the gas-phase dissociative ionization e⁻ + SiCl3(StBu) → SiCl3 + StBu⁺ (rearranged) + 2 e⁻ was studied in B2GP-PLYP-D3(BJ)//ωB97X-D3(BJ) (remark: not checked against measurements), where its thermochemical threshold energy at 0 K equals 10.07 eV.

SiCH2CHCH2* dissociation to CH2CHCH2* + Si* at the Si-terminated CoSi2(111) surface was studied in RPBE//rev-vdW-DF2 (remark: not checked against measurements), where its reaction energy (each species adsorbed separately) equals 0.49 eV.